DFT results

Formula & System & Functional & Remark & Result \\
\hline
the reaction CH3OH* + Cl* → CH3O* + HCl* on Ru(0001) precovered with 5.9 Cl per nm² & 1.02 nm² cell & harmonic transition-state theory on r2SCAN+rVV10//rev-vdW-DF2 & the same calculation in rev-vdW-DF2 missed its lab check on clean surfaces' barriers; the saddle has no imaginary mode on a rigid slab; the barrier may be too low, as DFT didn't follow the whole path; DFT didn't follow the whole path; the saddle is mainly another motion than the bond's breaking & log10 of the forward rate constant in s⁻¹ (200 °C, per site at unit coverages) -5.8; log10 of the forward rate constant in s⁻¹ (300 °C, per site at unit coverages) -2.7; log10 of the forward rate constant in s⁻¹ (400 °C, per site at unit coverages) -0.5; log10 of the backward rate constant in s⁻¹ (300 °C, per site at unit coverages) 5.9 \\
O–O bond cleavage (O2* → 2 O*) on Ir(111) at a Cp precoverage of 1.9 per nm² & 1.61 nm² cell & harmonic transition-state theory on RPBE//rev-vdW-DF2 & an adsorbed state may be short-lived; the layer has a lower arrangement that the search missed & log10 of the forward rate constant in s⁻¹ (200 °C) 12.5; log10 of the forward rate constant in s⁻¹ (300 °C) 12.6; log10 of the forward rate constant in s⁻¹ (400 °C) 12.7 \\
the reaction Rh(EtCp)(chd)* → Rh(chd)* + (EtCp)* on Rh(111) precovered with 1.3 (EtCp) per nm² & 1.57 nm² cell, chd: 1,3-cyclohexadiene & harmonic transition-state theory on rev-vdW-DF2 & this method missed its lab check on clean surfaces' barriers; the path may rise further; only an estimate, as no saddle converged; may be too fast, as any rise to the separated fragments isn't counted & log10 of the forward rate constant in s⁻¹ (200 °C) 7.4; log10 of the forward rate constant in s⁻¹ (300 °C) 8.2; log10 of the forward rate constant in s⁻¹ (400 °C) 8.8 \\
reaction Mo((CH3)3CN)2Cl* + Al(CH3)3Cl* → Mo((CH3)3CN)2(CH3)Cl* + Al(CH3)2Cl* on Mo(110) & - & harmonic transition-state theory on optB88-vdW//rev-vdW-DF2 & the same calculation in rev-vdW-DF2 missed its lab check on barriers; a pose with a barely broken bond is lower; the path may rise further; a lower minimum lies just before the saddle; only an estimate, as no saddle converged; further bonds break past the saddle & log10 of the forward rate constant in s⁻¹ (200 °C, per site at unit coverages) 5.8; log10 of the forward rate constant in s⁻¹ (300 °C, per site at unit coverages) 6.5; log10 of the forward rate constant in s⁻¹ (400 °C, per site at unit coverages) 7.1 \\